Relaxed structures from a DFT study of interstitial C at the Si core of the Lomer edge dislocation in SiC (F-43m)

They can include metastable forms and reference structures, such as a clean host or a free molecule. Learned potentials proposed many of the starting structures, and made any amorphous part.

The defect in the dipole's cell (C281Si280, charge +2), relaxed in r2SCAN:
561
Lattice="15.3561 -15.482 -1.5404 15.3562 15.482 1.5401 0 0 12.3218" pbc="T T T"
Si 15.295 -13.829 0
C 13.908 -12.654 0.002
C 16.955 -12.732 0.001
Si 18.826 -9.45 -0.003
Si 15.743 -9.399 0.002
Si 12.735 -9.318 0.003
Si 9.729 -9.205 0.003
C 20.437 -8.362 -0.003
C 14.276 -8.264 0.003
C 17.317 -8.311 0.001
C 8.19 -8.19 0.004
C 11.27 -8.203 0.004
Si 6.648 -5.161 0.007
Si 9.725 -5.159 0.006
Si 12.735 -5.071 0.005
Si 15.739 -4.996 0.005
Si 18.827 -4.95 0.001
Si 21.969 -4.874 -0.003
Si 25.12 -4.87 -0.004
C 8.188 -4.17 0.008
C 5.17 -4.066 0.011
C 11.195 -4.051 0.006
C 14.172 -3.912 0.008
C 17.223 -3.866 0.003
C 20.344 -3.793 0
C 26.741 -3.791 -0.001
C 23.543 -3.692 -0.001
Si 7.012 -1.048 0.001
Si 9.329 -1.011 -0.004
Si 4.11 -0.727 0.012
Si 12.219 -0.679 0.01
Si 1.086 -0.603 0.001
Si 15.273 -0.59 0.004
Si 18.37 -0.519 0.002
Si 28.711 -0.521 0
Si 21.557 -0.363 0.001
Si 25.529 -0.363 0
C 15.054 -14.913 1.541
Si 14.066 -11.566 1.542
Si 17.111 -11.639 1.541
C 18.758 -10.567 1.541
C 15.661 -10.492 1.542
C 12.676 -10.372 1.543
Si 8.189 -7.181 1.545
Si 11.272 -7.185 1.544
Si 14.287 -7.197 1.543
Si 17.328 -7.199 1.541
Si 20.436 -7.201 1.532
Si 23.545 -7.19 1.526
C 6.644 -6.172 1.546
C 9.735 -6.171 1.545
C 12.778 -6.115 1.544
C 15.793 -6.088 1.542
C 18.872 -6.081 1.54
C 21.989 -6.035 1.536
Si 8.188 -3.165 1.545
Si 5.242 -3.024 1.547
Si 11.121 -3.007 1.542
Si 14.051 -2.827 1.544
Si 17.108 -2.764 1.542
Si 20.264 -2.666 1.54
Si 26.823 -2.664 1.539
Si 23.544 -2.533 1.539
C 6.764 -2.046 1.548
C 9.601 -2.024 1.539
C 12.453 -1.757 1.546
C 15.475 -1.675 1.543
C 18.568 -1.615 1.541
C 28.516 -1.616 1.541
C 21.776 -1.481 1.54
C 25.309 -1.48 1.54
Si 6.181 1.411 1.533
Si 10.165 1.443 1.548
Si 3.016 1.579 1.539
Si 13.352 1.597 1.541
Si 16.435 1.659 1.541
Si 19.449 1.758 1.541
Si 27.639 1.757 1.541
Si 22.258 2.087 1.542
Si 24.832 2.087 1.541
C 4.762 2.645 1.539
C 11.616 2.663 1.54
C 14.778 2.758 1.541
C 17.825 2.83 1.542
C 20.705 3.051 1.542
C 26.384 3.05 1.542
C 23.545 3.324 1.542
Si 6.626 5.944 1.526
Si 9.778 5.977 1.53
Si 12.921 6.053 1.541
Si 15.995 6.089 1.542
Si 19.001 6.166 1.543
Si 22.006 6.278 1.543
C 8.194 7.111 1.533
C 11.314 7.143 1.539
C 14.426 7.182 1.543
C 17.46 7.22 1.543
C 20.465 7.279 1.544
Si 18.987 10.403 1.548
Si 12.905 10.537 1.539
Si 15.986 10.482 1.546
C 14.504 11.615 1.542
C 3.905 -1.782 1.554
C 8.217 2.407 1.551
C 17.545 11.554 1.552
Si 15.294 -13.829 3.083
C 13.907 -12.654 3.082
C 16.954 -12.731 3.084
Si 15.742 -9.399 3.082
Si 18.819 -9.448 3.081
Si 12.735 -9.318 3.083
Si 9.729 -9.206 3.083
C 20.427 -8.352 3.08
C 14.275 -8.263 3.083
C 17.315 -8.309 3.082
C 8.19 -8.191 3.084
C 11.271 -8.204 3.084
Si 6.652 -5.158 3.085
Si 9.726 -5.157 3.084
Si 12.735 -5.071 3.082
Si 15.74 -4.996 3.081
Si 18.828 -4.952 3.08
Si 21.969 -4.873 3.077
Si 25.121 -4.869 3.075
C 8.19 -4.164 3.085
C 5.177 -4.06 3.087
C 11.197 -4.05 3.082
C 14.173 -3.913 3.08
C 17.224 -3.867 3.081
C 20.344 -3.793 3.08
C 26.744 -3.79 3.078
C 23.543 -3.691 3.078
Si 7.031 -1.041 3.089
Si 9.334 -1.029 3.087
Si 4.15 -0.698 3.086
Si 12.214 -0.682 3.083
Si 1.103 -0.597 3.081
Si 15.27 -0.591 3.081
Si 18.369 -0.519 3.081
Si 28.719 -0.52 3.081
Si 21.557 -0.364 3.081
Si 25.532 -0.363 3.08
C 5.885 0.373 3.092
C 10.484 0.387 3.094
C 2.782 0.503 3.082
C 13.59 0.512 3.082
C 16.676 0.573 3.082
C 19.769 0.672 3.082
C 27.318 0.671 3.081
C 22.727 1.07 3.082
C 24.361 1.07 3.082
Si 8.198 3.611 3.056
Si 4.891 3.753 3.078
Si 11.491 3.771 3.073
Si 14.625 3.852 3.079
Si 17.669 3.919 3.081
Si 20.615 4.102 3.082
Si 26.476 4.101 3.082
Si 23.546 4.289 3.082
C 6.598 4.781 3.08
C 9.793 4.798 3.072
C 12.982 4.927 3.08
C 16.075 4.994 3.082
C 19.06 5.11 3.082
C 22.017 5.273 3.083
C 25.075 5.273 3.083
Si 11.305 8.299 3.071
Si 14.409 8.292 3.081
Si 17.446 8.285 3.084
Si 20.462 8.297 3.085
C 12.866 9.411 3.08
C 15.94 9.394 3.085
C 18.953 9.361 3.086
C 9.744 9.451 3.075
Si 17.667 12.641 3.087
Si 14.62 12.717 3.081
C 16.249 13.799 3.083
C 15.044 -14.915 4.622
Si 14.062 -11.566 4.623
Si 17.101 -11.64 4.625
C 18.755 -10.564 4.625
C 15.657 -10.489 4.623
C 12.673 -10.371 4.623
Si 8.19 -7.181 4.623
Si 11.272 -7.184 4.623
Si 14.286 -7.195 4.623
Si 17.327 -7.197 4.622
Si 20.436 -7.197 4.622
Si 23.547 -7.182 4.613
C 6.645 -6.172 4.623
C 9.736 -6.17 4.624
C 12.778 -6.113 4.623
C 15.792 -6.086 4.622
C 18.871 -6.079 4.621
C 21.99 -6.033 4.617
Si 8.188 -3.168 4.627
Si 5.246 -3.022 4.626
Si 11.126 -3.019 4.624
Si 14.063 -2.839 4.619
Si 17.114 -2.768 4.62
Si 20.266 -2.668 4.62
Si 26.824 -2.665 4.619
Si 23.545 -2.533 4.619
C 6.767 -2.042 4.631
C 9.609 -2.037 4.63
C 3.913 -1.774 4.623
C 12.465 -1.774 4.614
C 15.482 -1.681 4.619
C 18.571 -1.617 4.621
C 28.517 -1.616 4.62
C 21.777 -1.481 4.621
C 25.31 -1.481 4.62
Si 6.163 1.41 4.65
Si 10.194 1.443 4.631
Si 3.011 1.577 4.625
Si 13.364 1.59 4.617
Si 16.439 1.657 4.621
Si 19.45 1.757 4.622
Si 27.639 1.756 4.622
Si 22.258 2.087 4.622
Si 24.832 2.087 4.622
C 4.758 2.65 4.625
C 11.621 2.662 4.621
C 14.779 2.758 4.623
C 17.826 2.831 4.622
C 20.705 3.051 4.623
C 26.384 3.051 4.623
C 23.545 3.325 4.623
Si 6.611 5.986 4.588
Si 9.772 6.002 4.575
Si 12.918 6.049 4.614
Si 15.993 6.087 4.62
Si 19.001 6.165 4.622
Si 22.006 6.277 4.623
C 8.19 7.122 4.611
C 11.312 7.144 4.613
C 14.422 7.178 4.62
C 17.459 7.217 4.622
C 20.465 7.277 4.624
Si 18.994 10.406 4.624
Si 12.91 10.541 4.617
Si 15.992 10.487 4.622
C 14.51 11.618 4.62
C 17.557 11.564 4.624
C 8.218 2.41 4.691
Si 8.2 3.847 5.879
Si 11.508 3.771 6.138
Si 15.273 -13.831 6.165
C 13.893 -12.653 6.163
C 16.919 -12.731 6.165
Si 15.741 -9.397 6.163
Si 18.822 -9.444 6.166
Si 12.734 -9.317 6.163
Si 9.729 -9.204 6.164
C 20.436 -8.353 6.161
C 14.275 -8.261 6.163
C 17.314 -8.307 6.163
C 8.19 -8.189 6.164
C 11.27 -8.202 6.164
Si 6.65 -5.161 6.164
Si 9.726 -5.16 6.165
Si 12.736 -5.072 6.165
Si 15.742 -4.998 6.162
Si 18.829 -4.952 6.162
Si 21.97 -4.874 6.16
Si 25.121 -4.87 6.158
C 8.19 -4.17 6.165
C 5.173 -4.066 6.16
C 11.197 -4.051 6.168
C 14.175 -3.914 6.162
C 17.225 -3.868 6.162
C 20.345 -3.794 6.161
C 26.742 -3.791 6.158
C 23.544 -3.692 6.159
Si 7.022 -1.039 6.174
Si 9.337 -1.043 6.173
Si 4.124 -0.715 6.168
Si 12.273 -0.732 6.154
Si 1.09 -0.603 6.164
Si 15.294 -0.605 6.159
Si 18.378 -0.523 6.161
Si 28.713 -0.522 6.162
Si 21.559 -0.364 6.161
Si 25.53 -0.364 6.161
C 10.538 0.347 6.154
C 5.855 0.361 6.189
C 2.763 0.495 6.165
C 13.615 0.498 6.158
C 16.688 0.57 6.162
C 19.774 0.671 6.162
C 27.313 0.67 6.161
C 22.728 1.07 6.162
C 24.36 1.07 6.162
Si 4.863 3.731 6.17
Si 14.631 3.854 6.157
Si 17.672 3.919 6.162
Si 20.616 4.102 6.163
Si 26.475 4.102 6.163
Si 23.545 4.289 6.163
C 6.595 4.795 6.168
C 9.799 4.819 6.15
C 12.983 4.931 6.159
C 16.077 4.996 6.162
C 19.061 5.111 6.163
C 22.017 5.273 6.163
C 25.074 5.273 6.164
Si 11.309 8.307 6.15
Si 14.41 8.293 6.157
Si 17.446 8.285 6.161
Si 20.463 8.297 6.163
C 12.869 9.415 6.154
C 15.94 9.393 6.158
C 18.954 9.361 6.161
C 9.745 9.454 6.154
Si 17.671 12.643 6.161
Si 14.621 12.717 6.16
C 16.252 13.8 6.161
C 15.016 -14.92 7.702
Si 14.058 -11.565 7.703
Si 17.095 -11.638 7.704
C 18.751 -10.559 7.706
C 15.653 -10.487 7.703
C 12.671 -10.37 7.704
Si 8.189 -7.18 7.705
Si 11.272 -7.185 7.705
Si 14.287 -7.196 7.705
Si 17.327 -7.196 7.704
Si 20.437 -7.199 7.706
Si 23.55 -7.186 7.702
C 6.643 -6.171 7.705
C 9.736 -6.17 7.706
C 12.778 -6.114 7.706
C 15.792 -6.086 7.704
C 18.872 -6.079 7.703
C 21.992 -6.034 7.701
Si 8.183 -3.176 7.708
Si 5.226 -3.034 7.7
Si 11.122 -3.018 7.712
Si 14.067 -2.844 7.705
Si 17.117 -2.77 7.703
Si 20.267 -2.669 7.702
Si 26.819 -2.666 7.7
Si 23.544 -2.533 7.701
C 6.757 -2.062 7.699
C 9.599 -2.032 7.719
C 3.861 -1.822 7.682
C 12.468 -1.777 7.708
C 15.484 -1.683 7.704
C 18.573 -1.618 7.702
C 28.506 -1.619 7.7
C 21.778 -1.482 7.702
C 25.305 -1.482 7.701
Si 10.607 1.251 7.725
Si 2.958 1.571 7.711
Si 13.453 1.556 7.704
Si 16.462 1.651 7.703
Si 19.457 1.756 7.703
Si 27.631 1.756 7.703
Si 22.258 2.088 7.703
Si 24.829 2.087 7.703
C 4.667 2.638 7.712
C 11.674 2.692 7.702
C 14.808 2.765 7.703
C 17.836 2.832 7.703
C 20.708 3.052 7.703
C 26.379 3.052 7.703
C 23.544 3.325 7.703
Si 6.632 5.985 7.719
Si 9.786 6.027 7.682
Si 12.924 6.059 7.696
Si 15.997 6.09 7.701
Si 19.002 6.166 7.703
Si 22.007 6.278 7.704
C 8.198 7.133 7.692
C 11.323 7.161 7.682
C 14.428 7.183 7.697
C 17.462 7.22 7.701
C 20.466 7.279 7.703
Si 18.989 10.402 7.7
Si 12.907 10.538 7.697
Si 15.986 10.481 7.696
C 14.505 11.615 7.698
C 17.545 11.552 7.692
Si 5.973 1.325 7.81
C 7.574 2.085 8.624
Si 15.272 -13.832 9.241
C 13.894 -12.653 9.243
C 16.919 -12.732 9.241
Si 15.741 -9.397 9.245
Si 18.823 -9.443 9.246
Si 12.734 -9.317 9.245
Si 9.729 -9.204 9.245
C 14.274 -8.262 9.245
C 17.313 -8.307 9.245
C 20.432 -8.35 9.248
C 8.19 -8.189 9.245
C 11.27 -8.202 9.245
Si 6.646 -5.161 9.246
Si 9.725 -5.16 9.247
Si 12.736 -5.073 9.247
Si 15.742 -4.997 9.246
Si 18.829 -4.952 9.244
Si 21.97 -4.875 9.242
Si 25.12 -4.871 9.24
C 8.187 -4.171 9.248
C 5.168 -4.065 9.244
C 11.197 -4.053 9.249
C 14.174 -3.914 9.248
C 17.225 -3.867 9.244
C 20.345 -3.794 9.242
C 26.74 -3.792 9.24
C 23.543 -3.692 9.241
Si 4.016 -0.793 9.233
Si 1.058 -0.607 9.242
Si 15.295 -0.603 9.248
Si 18.378 -0.522 9.243
Si 28.7 -0.523 9.242
Si 21.559 -0.364 9.242
Si 25.525 -0.363 9.242
C 5.601 0.166 9.221
C 2.699 0.471 9.242
C 16.691 0.57 9.244
C 19.775 0.671 9.243
C 27.302 0.669 9.242
C 22.726 1.071 9.243
C 24.357 1.07 9.243
Si 4.868 3.745 9.247
Si 14.645 3.858 9.247
Si 17.678 3.92 9.244
Si 20.618 4.103 9.244
Si 26.473 4.102 9.243
Si 23.545 4.29 9.244
C 9.855 4.87 9.182
C 13.008 4.942 9.236
C 16.088 5 9.242
C 19.065 5.113 9.243
C 22.018 5.275 9.244
C 25.073 5.275 9.244
Si 11.308 8.3 9.236
Si 14.411 8.293 9.24
Si 17.446 8.286 9.242
Si 20.462 8.298 9.244
C 12.867 9.411 9.238
C 15.94 9.395 9.24
C 18.953 9.363 9.242
C 9.747 9.453 9.238
Si 17.642 12.62 9.23
Si 14.609 12.713 9.24
C 16.23 13.789 9.24
Si 6.955 -1.068 9.251
Si 9.312 -1.025 9.258
Si 12.275 -0.732 9.266
C 10.551 0.346 9.286
C 13.62 0.498 9.251
Si 8.284 3.774 9.291
Si 11.533 3.796 9.251
C 6.612 4.826 9.258
C 7.551 1.862 10.013
Si 5.897 1.223 10.704
C 15.041 -14.916 10.783
Si 14.063 -11.566 10.783
Si 17.106 -11.64 10.781
C 18.76 -10.572 10.779
C 15.658 -10.49 10.784
C 12.674 -10.371 10.784
Si 8.188 -7.18 10.786
Si 11.272 -7.185 10.786
Si 14.286 -7.196 10.786
Si 17.327 -7.196 10.785
Si 20.436 -7.199 10.784
Si 23.549 -7.193 10.78
C 6.642 -6.171 10.787
C 9.735 -6.17 10.787
C 12.778 -6.115 10.787
C 15.792 -6.086 10.786
C 18.871 -6.078 10.785
C 21.991 -6.035 10.781
Si 8.181 -3.174 10.79
Si 5.222 -3.036 10.791
Si 11.119 -3.015 10.79
Si 14.061 -2.839 10.792
Si 17.113 -2.768 10.785
Si 20.265 -2.667 10.782
Si 26.819 -2.666 10.781
Si 23.543 -2.533 10.781
C 6.749 -2.066 10.794
C 9.595 -2.033 10.788
C 3.863 -1.816 10.8
C 12.464 -1.775 10.801
C 15.481 -1.681 10.787
C 18.571 -1.617 10.784
C 28.505 -1.619 10.782
C 21.777 -1.481 10.782
C 25.305 -1.481 10.782
Si 10.307 1.495 10.795
Si 2.952 1.564 10.776
Si 13.396 1.603 10.788
Si 16.452 1.66 10.784
Si 19.455 1.758 10.783
Si 27.631 1.756 10.782
Si 22.258 2.088 10.783
Si 24.829 2.087 10.783
C 4.674 2.62 10.772
C 8.612 2.59 10.764
C 11.716 2.682 10.78
C 14.81 2.761 10.782
C 17.836 2.831 10.783
C 20.708 3.052 10.784
C 26.379 3.052 10.783
C 23.544 3.325 10.784
Si 6.624 5.973 10.794
Si 9.783 5.992 10.782
Si 12.928 6.056 10.784
Si 15.999 6.091 10.784
Si 19.003 6.167 10.784
Si 22.006 6.278 10.785
C 8.199 7.122 10.78
C 11.32 7.147 10.777
C 14.43 7.184 10.782
C 17.462 7.221 10.784
C 20.466 7.28 10.785
Si 18.985 10.403 10.784
Si 12.904 10.536 10.781
Si 15.984 10.482 10.783
C 14.501 11.613 10.781
C 17.543 11.555 10.783
C 5.812 0.323 12.334
C 10.503 0.393 12.322
C 2.755 0.491 12.324
C 13.598 0.513 12.323
C 16.681 0.573 12.323
C 19.771 0.672 12.323
C 27.312 0.671 12.323
C 22.726 1.07 12.323
C 24.359 1.07 12.323
Si 4.891 3.733 12.312
Si 11.52 3.782 12.329
Si 14.637 3.855 12.324
Si 17.674 3.92 12.324
Si 20.617 4.103 12.324
Si 26.475 4.102 12.324
Si 23.546 4.29 12.324
C 6.614 4.759 12.306
C 9.825 4.815 12.322
C 13.001 4.937 12.324
C 16.084 4.998 12.324
C 19.063 5.112 12.324
C 22.017 5.274 12.325
C 25.074 5.274 12.325
Si 11.306 8.296 12.321
Si 14.41 8.293 12.324
Si 17.445 8.286 12.325
Si 20.461 8.298 12.326
C 12.866 9.41 12.321
C 15.939 9.395 12.325
C 18.952 9.363 12.326
C 9.746 9.451 12.32
Si 17.643 12.623 12.334
Si 14.609 12.713 12.323
C 16.229 13.79 12.325
Si 8.268 3.615 12.354
